Computed values

Within HSE06+D3(BJ), a Cl substitutional on Br in triclinic AuBr2Se6 (P-1) (1/6 substitution) (remark: doubtful: it includes the strain energy of another functional's geometry) is found to have a substitutional energy of 0.03 eV.
Within HSE06 hybrid DFT, Sn substituting for Sb (site 3 of 3) in Ga6PAs2Sb3 (P1) (1 in 6) (remark: doubtful: it includes the strain energy of another functional's geometry) is found to have a substitutional energy of 0.91 eV.
Within PET-OMat-S (machine-learned potential), a P substitutional on Te in tetragonal Pd5ScTe (P4/mmm) (1/4 substitution) is found to have a substitutional energy of -0.36 eV.
A Li substitutional on Al in cubic AlCoMn2 (F-43m) (1/8 substitution) was studied in DFT (PBEsol) (remark: doubtful), where its substitutional energy equals 2.27 eV.